DFT results

According to r2SCAN, La$_2$Cu$_3$AgGa$_4$ [P$\bar{4}$m2, no. 115] has a hyperbolic spectral bandwidth Δ(ħω) of 0.00 eV and an interband ε$_2$ averaged over 800–2500 nm of 32.
According to r2SCAN, SrMgZrPt2 [I-4m2] has an ε$_2$ at 3 eV excluding the intraband (Drude) term of 12 and an ε$_2$ at 5 eV excluding the intraband (Drude) term of 8.7.